First-principles data

| Formula | Symmetry | experiment | Method | Result |
|---|---|---|---|---|
| YMn₂PaO₈ | C2 | - | r2SCAN+U shifted to the HSE06 gap | refractive index in the long-wavelength limit 2.38; ion-clamped dielectric constant 5.64; n at 589 nm 2.50; long-wavelength birefringence 0.157; birefringence at a wavelength of 589 nm 0.189; Abbe's number 14 |
| BaCu(CO₃)F₂ | P6₃/m | - | r2SCAN shifted to the HSE06 gap | refractive index in the long-wavelength limit 1.67; ion-clamped dielectric constant 2.78; n at 589 nm 1.69; long-wavelength birefringence 0.099; birefringence at a wavelength of 589 nm 0.115; Abbe's number 37 |
| Cs2AsBr5 | I4mm | - | r2SCAN+rVV10 shifted to the HSE06 gap | refractive index in the long-wavelength limit 1.96; ion-clamped dielectric constant 3.83; n at 589 nm 2.05; long-wavelength birefringence 0.207; birefringence at a wavelength of 589 nm 0.271; Abbe's number 13 |
| Pr2GeBrCl | P3m1 | - | r2SCAN+rVV10 shifted to the HSE06 gap | refractive index in the long-wavelength limit 3.56; ion-clamped dielectric constant 12.7; n at 589 nm 2.21; long-wavelength birefringence 1.109; birefringence at a wavelength of 589 nm 1.706; energy at which direct absorption first reaches 1 per micrometre 0.77 eV |
| Tl₂BiGaO₄ | Pmn2₁ | - | r2SCAN+rVV10 shifted to the HSE06 gap | refractive index in the long-wavelength limit 2.33; ion-clamped dielectric constant 5.42; n at 589 nm 2.50; long-wavelength birefringence 0.139; birefringence at a wavelength of 589 nm 0.215; energy at which direct absorption first reaches 1 per micrometre 2.76 eV |
| Ga₂GeS₄ | Cccm | - | r2SCAN shifted to the HSE06 gap | refractive index in the long-wavelength limit 2.85; ion-clamped dielectric constant 8.10; n at 589 nm 3.14; long-wavelength birefringence 0.056; birefringence at a wavelength of 589 nm 0.149; Abbe's number 7.3 |
| CaBiSe₂F | P4/nmm | - | r2SCAN shifted to the HSE06 gap + SOC | refractive index in the long-wavelength limit 4.61; ion-clamped dielectric constant 21.2; long-wavelength birefringence 2.424; birefringence at a wavelength of 589 nm 0.754; energy at which direct absorption first reaches 1 per micrometre 0.46 eV; theoretical offset of the absorption onset above the band gap 0.01 eV |
| LiAgP₂ | Cc | - | r2SCAN shifted to the HSE06 gap | refractive index in the long-wavelength limit 3.62; ion-clamped dielectric constant 13.1; n at 589 nm 4.19; long-wavelength birefringence 0.438; birefringence at a wavelength of 589 nm 0.449; energy at which direct absorption first reaches 1 per micrometre 1.10 eV |
| Li₄Mn₃SnO₈ | C2/m | - | r2SCAN+U shifted to the HSE06 gap | refractive index in the long-wavelength limit 1.99; ion-clamped dielectric constant 3.98; n at 589 nm 2.08; long-wavelength birefringence 0.154; birefringence at a wavelength of 589 nm 0.180; energy at which direct absorption first reaches 1 per micrometre 2.33 eV |
| Co(ClO₄)₂ (cobaltous perchlorate) | R3̄ | refractive index = 1.5 (at 589 nm) | r2SCAN+rVV10 shifted to the HSE06 gap | refractive index in the long-wavelength limit 1.63; ion-clamped dielectric constant 2.67; n at 589 nm 1.65; long-wavelength birefringence 0.009; birefringence at a wavelength of 589 nm 0.009; Abbe's number 73 |
| LiNiO2 | P21/c | - | r2SCAN+U shifted to the HSE06 gap | refractive index in the long-wavelength limit 2.42; ion-clamped dielectric constant 5.85; n at 589 nm 2.69; long-wavelength birefringence 0.330; birefringence at a wavelength of 589 nm 0.410; energy at which direct absorption first reaches 1 per micrometre 2.62 eV |
| C₇H₈O₉PbS | P1̄ | - | r2SCAN+rVV10 shifted to the HSE06 gap | refractive index in the long-wavelength limit 1.82; ion-clamped dielectric constant 3.33; n at 589 nm 1.87; long-wavelength birefringence 0.341; birefringence at a wavelength of 589 nm 0.397; Abbe's number 22 |
| K₂Tm(CO₃)(PO₄) | P2₁/m | - | r2SCAN shifted to the HSE06 gap | refractive index in the long-wavelength limit 1.53; ion-clamped dielectric constant 2.34; n at 589 nm 1.54; long-wavelength birefringence 0.066; birefringence at a wavelength of 589 nm 0.070; Abbe's number 69 |
| NaMgPuCl6 | P-31c | - | r2SCAN+rVV10 shifted to the HSE06 gap | refractive index in the long-wavelength limit 1.67; ion-clamped dielectric constant 2.78; n at 589 nm 1.68; long-wavelength birefringence 0.037; birefringence at a wavelength of 589 nm 0.040; Abbe's number 54 |
| Cs₂Pt₃S₄ | Fmmm | - | r2SCAN+rVV10 shifted to the HSE06 gap | refractive index in the long-wavelength limit 2.47; ion-clamped dielectric constant 6.12; n at 589 nm 2.66; long-wavelength birefringence 0.156; birefringence at a wavelength of 589 nm 0.136; Abbe's number 8.5 |
| Cs₂SrGeCl₆ | Fm3̄m | - | r2SCAN+rVV10 shifted to the HSE06 gap | refractive index in the long-wavelength limit 1.79; ion-clamped dielectric constant 3.19; n at 589 nm 1.83; Abbe's number 26; energy at which direct absorption first reaches 1 per micrometre 4.66 eV; theoretical offset of the absorption onset above the band gap 0.01 eV |
| RbBeInF₆ | P2₁/m | - | r2SCAN shifted to the HSE06 gap | refractive index in the long-wavelength limit 1.48; ion-clamped dielectric constant 2.18; n at 589 nm 1.48; long-wavelength birefringence 0.014; birefringence at a wavelength of 589 nm 0.014; Abbe's number 97 |
| CsCuMnSe₂ | Cmme | - | r2SCAN+rVV10 shifted to the HSE06 gap | refractive index in the long-wavelength limit 2.29; ion-clamped dielectric constant 5.22; n at 589 nm 2.43; long-wavelength birefringence 0.116; birefringence at a wavelength of 589 nm 0.183; Abbe's number 10 |
| Ag2HgCl2F2 | C2/m | - | r2SCAN shifted to the HSE06 gap | refractive index in the long-wavelength limit 2.01; ion-clamped dielectric constant 4.04; n at 589 nm 2.13; long-wavelength birefringence 0.198; birefringence at a wavelength of 589 nm 0.282; energy at which direct absorption first reaches 1 per micrometre 2.53 eV |
| K2HgSnI4 | C2/m | - | r2SCAN+rVV10 shifted to the HSE06 gap | refractive index in the long-wavelength limit 2.21; ion-clamped dielectric constant 4.90; n at 589 nm 2.37; long-wavelength birefringence 0.048; birefringence at a wavelength of 589 nm 0.054; energy at which direct absorption first reaches 1 per micrometre 2.89 eV |
| NaGdTiO₄ | Pbcm | - | r2SCAN shifted to the HSE06 gap | refractive index in the long-wavelength limit 2.00; ion-clamped dielectric constant 3.99; n at 589 nm 2.04; long-wavelength birefringence 0.073; birefringence at a wavelength of 589 nm 0.071; Abbe's number 32 |
| Cs₂RbTlI₄ | P2/m | - | r2SCAN+rVV10 shifted to the HSE06 gap | refractive index in the long-wavelength limit 1.84; ion-clamped dielectric constant 3.38; n at 589 nm 1.90; long-wavelength birefringence 0.011; birefringence at a wavelength of 589 nm 0.014; Abbe's number 20 |
| Tl₂PbCu(NO₂)₆ | Fmmm | - | r2SCAN shifted to the HSE06 gap | refractive index in the long-wavelength limit 1.94; ion-clamped dielectric constant 3.75; n at 589 nm 2.04; long-wavelength birefringence 0.110; birefringence at a wavelength of 589 nm 0.196; energy at which direct absorption first reaches 1 per micrometre 2.35 eV |
| MgCrO₄ (magnesium chromate(VI)) | C2/m | - | r2SCAN shifted to the HSE06 gap | refractive index in the long-wavelength limit 2.07; ion-clamped dielectric constant 4.28; n at 589 nm 2.16; long-wavelength birefringence 0.071; birefringence at a wavelength of 589 nm 0.084; Abbe's number 16 |